First-principles data

DFT-r2SCAN predicts that an O atom (bonded to 1 In, 1 Ga and 2 Zn; 2.88 Å from the defect) at interstitial H (charge -1; as H on metal; nearest metals In at 1.8 Å, In at 2.0 Å, Zn at 2.5 Å, Zn at 2.7 Å and In at 2.9 Å) in amorphous indium gallium zinc oxide with an atomic ratio of In:Ga:Zn = 5:1:3 (remark: not checked against measurements; a learned potential made the glass; usually not the lowest form at this charge; without the cell's charged background, about 0.2 eV higher per unit of positive charge; with the core hole its sign may differ) has an initial-state O 1s binding-energy shift (relative to its element's mean in the defect-free film) of -0.06 eV and an initial-state O 1s binding-energy shift (relative to the same atom without the defect) of -0.08 eV.